ScMo2C2H (001) surface (space group Imm2) / r2SCAN / surface formation energy 1.79 J/m^2
boron monoxide (space group Pnnm) / r2SCAN / crystallographic density D_x 2.03 g/cm^3 / cohesive energy per atom 6.42 eV/atom
NaNbTe2 (space group P63/mmc), temperature: 300 / r2SCAN+rVV10 / lattice thermal conductivity κ_L in the c direction at 300 K from the phonon BTE with the r2SCAN functional 2.25 W/mK
FeCoSi2 (010) surface (space group P21) / r2SCAN / surface formation energy 2.18 J/m^2